Simulation summary

Q: What does ωB97M-V/SMD//B3LYP-D4 give for the second TS in the aqueous V-O bond-breaking reaction between HF and the VO(OH)2-OVO(OH)2 cluster model of V2O5 (3 further explicit waters, etchant at 1 mol/L, a path on which the metal first binds the new group; at this point: V-O breaks)?
A: The V-O Wiberg bond order (bond to the leaving group) is 0.10, the q_IAO(central V) is 1.48 e and the intrinsic atomic orbital (IAO) charge of the departing oxygen is -0.70 e.

Q: What does ωB97M-V/SMD//B3LYP-D4 give for the intermediate (IM) on the aqueous-phase pathway for V–O bond breaking by HCl in the VO(OH)2-OVO(OH)2 cluster model of V2O5 (3 further explicit waters, etchant at 1 mol/L, its parts already together, a path on which the metal first binds the new group; at this point: with the bond whole and a new group other than water on the metal)?
A: The V-O Wiberg bond order (bond to the leaving group) is 0.57, the q_IAO(central V) is 1.34 e, the intrinsic atomic orbital (IAO) charge of the departing oxygen is -0.78 e and the WBI(V–Cl, new bond) is 0.73.